[EAM (force field)] Pd3Pt5 intermetallic (I4/mmm) (remark: without LO-TO splitting): highest zone-center phonon frequency = 210 cm-1
[GGA-PBE] VZrSe4 (vanadium zirconium selenide), freestanding sheet, in-plane strain: +1.2%, biaxial: net magnetic moment = 0.2 μB/atom
[PET-MAD-S 1.6 (machine-learned potential)] GaP (gallium phosphide) (Pa-3): Vickers hardness (empirical estimate) = 9.083 GPa, longitudinal speed of sound in a polycrystal = 5.947 km/s, transverse speed of sound in a polycrystal = 3.674 km/s, elastic Debye temperature = 454.1 K; vs lab value: GaP (F-43m): longitudinal speed of sound = 6.3 km/s, transverse speed of sound = 3.75 km/s; GaP (zincblende, F-43m): Knoop hardness = 964 kgf/mm², Debye temperature = 450 K
[GGA-PBEsol] Mn3Sb (manganese antimonide) (Pm-3m) (remark: doubtful): density of states within about 0.2 eV of the Fermi level = 0.387 states/eV per atom, mean Fermi velocity = 2.312 10⁵ m/s, spin polarisation near the Fermi level = -9.36 %